Calculated properties

compound; space group; case; method; remark; static dielectric constant κ; observed
beryllium zinc telluride BeZn3Te4; P-4m2; -; r²SCAN+D3(BJ); -; 9.8; -
Rb2Li2TeSe; Imma; -1% uniaxial strain along [001]; PBEsol; -; 8.9; -
K2Au2ICl3; Cm; -; r2SCAN; -; 4.3; -
SrSbBiO6; P312; uniaxial strain ∥ [11-20]: -1.5%; r2SCAN; -; 9.8; -
tin hafnium oxide SnHfO3; R3m; (0001)-plane biaxial strain: -4.5%; LDA; -; 28.1; -
Ge2N2O; Cmc2_1; uniaxial strain ∥ [010]: -2%; r2SCAN; -; 7.1; -
CsLiTeCl6; P312; -; r²SCAN+D4; -; 8.6; -
HfPtSi; F-43m; -; PBEsol; -; 19.1; -
scheelite-type HfGeO4; -; (001)-plane biaxial strain: +1.2%; PBEsol; -; 18.2; -
CsRbLiInH6; P3m1; (0001)-plane biaxial strain: -1.6%; PBEsol; -; 10.2; -
cesium thallium bromide Cs4TlBr5; I4; (001)-plane biaxial strain: +0.5%; r2SCAN; -; 8.0; -
francium silver copper selenide FrAgCu2Se2; C2/m; (010)-plane biaxial strain: -1%; r²SCAN+D3(BJ); -; 6.5; -
thallium niobium oxide TlNbO4; Pnc2; same cell size and shape as InNbO4; r²SCAN+D3(BJ)-ATM; -; 29.2; -
SrHOI; P6_3mc; -; LDA; -; 7.3; -
Zn5SeTe4; I-4; -; PBEsol; doubtful; 11.4; -
Rb3HCl2; P-3m1; -; GAM; -; 6.0; -
lanthanum silver molybdenum oxide LaAgMo2O8; I-4; at a pressure of 10 GPa; PBEsol; -; 15.2; -
α-Li2O; -; shear strain of +4.5% between the [001] and [110] directions; PBEsol; -; 7.5; unstrained Li2O (Fm-3m): static permittivity 6 (at 7-15 GHz, before irradiation, microwave cavity perturbation)
Ba2BiSbO6; R-3; (0001)-plane biaxial strain: +1%; r2SCAN; -; 32.1; -
MgSnSeO6; P312; -; PBEsol; -; 11.6; -
CsKWO2F4; Cm; (001)-plane biaxial strain: +1.5%; r2SCAN; -; 9.4; -
barium aluminum gallium selenide BaAlGaSe4; Ama2; uniaxial strain ∥ [001]: -3%; r2SCAN; -; 8.7; -
ZrGeO4; C2/m; -; PBEsol; -; 15.5; -
NaLi2PBr6; R-3; -; PBEsol; -; 14.7; -